Computed values

| Formula | Symmetry | System | Functional | Force from third-order IFCs as % of that from second-order IFCs at classical thermal displacements | Four-phonon share of heat-carrying phonon scattering in per cent | Coherence contribution to lattice thermal conductivity in percent |
|---|---|---|---|---|---|---|
| Ba3Ta2VO9 | P-3m1 | at 600 K | r2SCAN+U | 20 | 10 | 14 |
| O4SeSiSm2 | Pbcm, #57 | temp. 300 K | r2SCAN | 14 | 5 | 9 |
| F2MoO2 | Cmcm, #63 | temp. 300 K | r2SCAN+rVV10 | 14 | 19 | 5 |
| Sr3Al3TaSi2O14 | P321 | at 300 K | r2SCAN | 14 | 9 | 18 |
| Sr2AuP (strontium gold phosphide) | P21/m, #11 | temp. 600 K | r2SCAN+rVV10 | 27 | 14 | 15 |
| IrO6SbZn | P42nm, #102 | temp. 600 K | r2SCAN | 19 | 9 | 6 |
| AgC2FeO6 | R-3, #148 | temp. 600 K | r2SCAN+U | 20 | 26 | 24 |
| gittinsite (CaO7Si2Zr) | - | temp. 300 K | r2SCAN | 13 | 20 | 13 |
| Ca3Cl2Cu2O4 | I4/mmm, #139 | temp. 300 K | r2SCAN | 17 | 12 | 11 |
| BiNiIO6 | P-31c | at 600 K | r2SCAN | 20 | 13 | 19 |
| BaFTe | C2/m, #12 | temp. 300 K | r2SCAN+rVV10 | 23 | 10 | 6 |
| CrSe4Te | P2/m, #10 | temp. 600 K | r2SCAN+rVV10 | 23 | 9 | 2 |